- MnPt4Zn5 (#51): r2SCAN meta-GGA Bader partial charge averaged over Mn sites 0.58 e, Bader partial charge averaged over Pt sites -0.75 e, Bader partial charge averaged over Zn sites 0.49 e
- C4H4FN3O (#14): r²SCAN+rVV10 Bader partial charge averaged over C sites 1.06 e, Bader partial charge averaged over H sites 0.42 e, Bader partial charge averaged over O sites -1.28 e, Bader partial charge averaged over N sites -1.33 e, Bader partial charge averaged over F sites -0.69 e
- Ba2CuZnSn2 (#187): r2SCAN meta-GGA Bader partial charge averaged over Ba sites 1.28 e, Bader partial charge averaged over Cu sites -0.46 e, Bader partial charge averaged over Zn sites -0.23 e, Bader partial charge averaged over Sn sites -0.93 e
- Ba2Au5Ga4 (#69): r2SCAN meta-GGA Bader partial charge averaged over Ba sites 1.35 e, Bader partial charge averaged over Au sites -0.85 e, Bader partial charge averaged over Ga sites 0.39 e
- Ti3ZnC (#63): r2SCAN meta-GGA Bader partial charge averaged over Ti sites 1.25 e, Bader partial charge averaged over Zn sites -1.55 e, Bader partial charge averaged over C sites -2.21 e
- Y3Cu5Al6 (#59): r2SCAN meta-GGA Bader partial charge averaged over Y sites 1.61 e, Bader partial charge averaged over Cu sites -1.80 e, Bader partial charge averaged over Al sites 0.70 e
- LaPt2GaAl (#119): r2SCAN meta-GGA Bader partial charge averaged over La sites 1.68 e, Bader partial charge averaged over Pt sites -2.00 e, Bader partial charge averaged over Ga sites 0.47 e, Bader partial charge averaged over Al sites 1.85 e
- AgSn2TeS3 (#166): r²SCAN+rVV10 Bader partial charge averaged over Ag sites 0.42 e, Bader partial charge averaged over Sn sites 1.36 e, Bader partial charge averaged over Te sites -0.50 e, Bader partial charge averaged over S sites -0.88 e